When Ta5Sb (Cmmm) is calculated with r2SCAN meta-GGA, the V_zz(Sb) is -5.11 ×10²¹ V/m², the Sb-site field-gradient asymmetry parameter is 0.29, the absolute value of the nuclear quadrupole coupling constant of antimony is 67.1 MHz and the highest NQR transition frequency for Sb is 19.8 MHz.
When monoclinic AtBa2C2 (C2/c) is calculated with r2SCAN+rVV10, the V_zz(Ba) is -5.95 ×10²¹ V/m², the Ba-site field-gradient asymmetry parameter is 0.07, the absolute value of the nuclear quadrupole coupling constant of barium is 34.0 MHz, the highest NQR transition frequency for Ba is 17.0 MHz, the V_zz(C) is -6.29 ×10²¹ V/m² and the C-site field-gradient asymmetry parameter is 0.06.
When orthorhombic BiMgO5Ta (Pbca) is calculated with r2SCAN meta-GGA, the V_zz(Bi) is -57.5 ×10²¹ V/m², the Bi-site field-gradient asymmetry parameter is 0.34, the absolute value of the nuclear quadrupole coupling constant of bismuth is 587 MHz, the highest NQR transition frequency for Bi is 96.8 MHz, the V_zz(Mg) is -1.44 ×10²¹ V/m² and the Mg-site field-gradient asymmetry parameter is 0.40.
We ran r2SCAN meta-GGA on rhombohedral B2F8NaRb (R-3m) and found that its V_zz(Rb) is -1.63 ×10²¹ V/m², its Rb-site field-gradient asymmetry parameter is 0.00, its absolute value of the nuclear quadrupole coupling constant of rubidium is 5.27 MHz, its highest NQR transition frequency for Rb is 2.63 MHz, its V_zz(Na) is -0.70 ×10²¹ V/m² and its Na-site field-gradient asymmetry parameter is 0.00.
When monoclinic Na2O4RhTl (P2/m) is calculated with r2SCAN meta-GGA, the V_zz(Tl) is 18.1 ×10²¹ V/m², the Tl-site field-gradient asymmetry parameter is 0.53, the V_zz(Rh) is -4.82 ×10²¹ V/m² and the Rh-site field-gradient asymmetry parameter is 0.21.
We ran r2SCAN+U on monoclinic Co2O9Sr3W (C2/m) and found that its V_zz(W) is -2.35 ×10²¹ V/m² and its W-site field-gradient asymmetry parameter is 0.31.
When cubic K6O9S2 (Fm-3m) is calculated with r2SCAN meta-GGA, the V_zz(K) is -0.92 ×10²¹ V/m², the K-site field-gradient asymmetry parameter is 0.00, the absolute value of the nuclear quadrupole coupling constant of potassium is 1.34 MHz, the highest NQR transition frequency for K is 0.668 MHz and the V_zz(S) is 0.00 ×10²¹ V/m².
When tetragonal AlAu3Ba2Sn4 (P-4m2) is calculated with r2SCAN meta-GGA, the V_zz(Ba) is 4.68 ×10²¹ V/m², the Ba-site field-gradient asymmetry parameter is 0.53, the absolute value of the nuclear quadrupole coupling constant of barium is 26.7 MHz, the highest NQR transition frequency for Ba is 14.0 MHz, the V_zz(Al) is -1.88 ×10²¹ V/m² and the Al-site field-gradient asymmetry parameter is 0.00.